Computed values

compound; space group; case; theory; remark; result; observed
Zr₂Zn₃ intermetallic; Fdd2, #43; -; HSE06; -; mean density of states in a window of roughly ±0.2 eV centred on EF 0.667 states/eV per atom; -
magnesium cobalt boride MgCo₂B₂; I4/mmm, #139; (100)-oriented surface, film thickness 6.9 Å; AM05; -; mean density of states in a window of roughly ±0.2 eV centred on EF 0.403 states/eV per atom; -
TaSn₃SSe₇; Pm, #6; nanosheet, 1-layer; HSE06+D3(BJ); -; mean density of states in a window of roughly ±0.2 eV centred on EF 0.114 states/eV per atom; -
La₃Pt₂NiSn₃ intermetallic; P6̄2m, #189; -; PBEsol; -; "mean density of states in a window of roughly ±0.2 eV centred on EF 0.367 states/eV per atom; G_Hill 47.60 GPa; Young's modulus (Voigt–Reuss–Hill average) 123.2 GPa; C11 155.5 GPa; C12 59.25 GPa; C13 78.70 GPa"; -
Sc₄Ag₂ZnGa intermetallic; R3̄m, #166; -; PBEsol; -; "mean density of states in a window of roughly ±0.2 eV centred on EF 0.908 states/eV per atom; G_Hill 34.67 GPa; Young's modulus (Voigt–Reuss–Hill average) 92.07 GPa; C11 152.9 GPa; C12 64.64 GPa; C13 50.66 GPa"; -
Sc₄RuCo intermetallic; I422, #97; (100)-oriented surface, film thickness 12.5 Å; PBEsol; -; mean density of states in a window of roughly ±0.2 eV centred on EF 0.890 states/eV per atom; -
platinum tin vanadium selenide PtSnV₂Se₈; C2/m, #12; nanosheet, 1-layer; LDA; -; "mean density of states in a window of roughly ±0.2 eV centred on EF 0.604 states/eV per atom; spin polarization near the Fermi level 79.37 %; largest local magnetic moment (spin contribution) 1.278 μB"; -
Ti₂MoAl intermetallic; P4/mmm, #123; -; r²SCAN+SOC; -; "mean density of states in a window of roughly ±0.2 eV centred on EF 0.620 states/eV per atom; mean Fermi speed 3.773 10⁵ m/s"; -
TaWSi4; P4/mmm; -; WC; -; mean density of states in a window of roughly ±0.2 eV centred on EF 0.215 states/eV per atom; -
CoCu intermetallic; R3̄m, #166; (101̄1)-oriented surface, film thickness 8.5 Å; PBEsol; -; "mean density of states in a window of roughly ±0.2 eV centred on EF 0.737 states/eV per atom; spin polarization near the Fermi level -53.11 %; largest local magnetic moment (spin contribution) 1.694 μB"; -
La₄PdAg₃ intermetallic; P4/mmm, #123; -; PBEsol; -; "mean density of states in a window of roughly ±0.2 eV centred on EF 1.122 states/eV per atom; G_Hill 13.55 GPa; Young's modulus (Voigt–Reuss–Hill average) 37.87 GPa; C11 72.86 GPa; C12 57.22 GPa; C13 55.32 GPa"; -
TaW₆ intermetallic; R3̄, #148; (101̄0)-oriented surface, film thickness 3.4 Å; PBEsol; -; mean density of states in a window of roughly ±0.2 eV centred on EF 1.177 states/eV per atom; -
CoNiCu₂ intermetallic; R3m, #160; (112̄0)-oriented surface, film thickness 6.2 Å; HSE06; -; "mean density of states in a window of roughly ±0.2 eV centred on EF 0.256 states/eV per atom; spin polarization near the Fermi level -2.79 %; largest local magnetic moment (spin contribution) 2.281 μB"; -
BaPt2Ga2; -; (100) film, about 9 Å thick, with Sn for the outermost Ga; HSE06; -; mean density of states in a window of roughly ±0.2 eV centred on EF 0.469 states/eV per atom; -
calcium nickel germanide CaNiGe; P4/nmm, #129; (100)-oriented surface, film thickness 10.3 Å; HSE06; -; mean density of states in a window of roughly ±0.2 eV centred on EF 0.538 states/eV per atom; -
Zr2VFe3; P63/mmc; (10-10) surface, 8.7 Å film; r2SCAN; doubtful; "mean density of states in a window of roughly ±0.2 eV centred on EF 1.032 states/eV per atom; spin polarization near the Fermi level -20.68 %; largest local magnetic moment (spin contribution) 2.757 μB"; -
Cr₂Pd₆Ni intermetallic; Fmmm, #69; (010)-oriented surface, film thickness 11.1 Å; PBEsol; not the ground state; "mean density of states in a window of roughly ±0.2 eV centred on EF 1.271 states/eV per atom; spin polarization near the Fermi level 58.81 %; largest local magnetic moment (spin contribution) 2.309 μB"; -
TiNb3C2As2; P3m1; (11-20) surface, 6.5 Å film; r2SCAN; -; mean density of states in a window of roughly ±0.2 eV centred on EF 0.492 states/eV per atom; -
erbium palladium silicide ErPd₂Si₂; I4/mmm, #139; -; PBEsol+SOC; -; "mean density of states in a window of roughly ±0.2 eV centred on EF 1.626 states/eV per atom; largest local magnetic moment (spin contribution) 2.394 μB; max. abs. orbital moment on a single atom 3.205 μB"; ordered moment 8.8 μB (for Er)
Ag₈In₂Sn intermetallic; C2/m, #12; (001)-oriented surface, film thickness 12.7 Å; LDA; -; mean density of states in a window of roughly ±0.2 eV centred on EF 0.347 states/eV per atom; -
Sc₂NiIn₂Sn₄ intermetallic; Cmmm, #65; (100)-oriented surface, film thickness 8.5 Å; SG4; -; mean density of states in a window of roughly ±0.2 eV centred on EF 0.677 states/eV per atom; -
FePd2Ni5; I4/mmm; (100) surface, 9.1 Å film; PBEsol; -; "mean density of states in a window of roughly ±0.2 eV centred on EF 1.155 states/eV per atom; spin polarization near the Fermi level -61.02 %; largest local magnetic moment (spin contribution) 3.010 μB"; -
La₃Pd₂CuIn₃ intermetallic; P6̄2m, #189; (101̄0)-oriented surface, film thickness 13.2 Å; PBEsol; -; mean density of states in a window of roughly ±0.2 eV centred on EF 0.803 states/eV per atom; -
LaRu₂SiAs(100) surface; I4mm, #107; film thickness 8.4 Å; r²SCAN+SOC; -; mean density of states in a window of roughly ±0.2 eV centred on EF 0.461 states/eV per atom; -